DFT results

formula, space group, system, theory, remark, result
Sn3GeSe4, R3m, -, DFT-PBEsol, -, ρ 5.986 g/cm^3; mean NN distance 2.775 Å; cell parameter a 8.336 Å; cell parameter along the c axis 10.30 Å; mean distance d_avg of the 6 nearest atoms from the Se site 2.961 Å
orthorhombic Sn3TiO8, Immm, -2% biaxial strain parallel to (001), DFT-PBEsol, -, electron effective mass m* 1.11 m_e
rhombohedral SnCr2CdO6, R3, -, hybrid DFT (HSE06), -, calculated band gap E_g 3.58 eV
HgZn4S2Te3, Cm, -, DFT (r2SCAN), -, mean atomic volume 25.9 Å³/atom
tetragonal HgLi2Br4, I-4, -, DFT (LDA), doubtful: it includes the strain energy of another functional's geometry, energy relative to the I-42m ordering -0.184 meV atom⁻¹
H4NiO2F2, C2/m, -, r2SCAN+rVV10, -, cell parameter a 6.174 Å; unit-cell parameter b 7.543 Å; cell parameter along the c axis 3.036 Å; ρ 3.167 g/cm^3; mean NN distance 1.249 Å; conventional unit cell angle β 100.1 degrees
triclinic C14H16Cu2N8S4, P-1, under 1 GPa pressure, CHGNet 0.3.0+D3(BJ) (machine-learned potential), -, lowest optical-branch frequency at the BZ center (negative for an imaginary mode) 43.66 cm⁻¹
Co4Ga, I4/m, spins alternating (001) planes, DFT (LDA), doubtful: it includes the strain energy of another functional's geometry, total energy with respect to the ferromagnetically initialised solution 19.76 meV per Co atom
orthorhombic CuAu7, Cmmm, -, DFT-PBEsol, -, mean atomic volume 16.4 Å³/atom
tetragonal LiBSe2, I-42d, -0.5% [001] uniaxial strain, DFT (r2SCAN), -, mean atomic volume 17.7 Å³/atom
NiIn5, P4/mmm, -, DFT (r2SCAN), -, formation enthalpy 0.00 eV per atom
tetragonal Pt2CoW, I4/mmm, FM spin arrangement, SOGGA11, -, net spin moment 0.11 Bohr magnetons per atom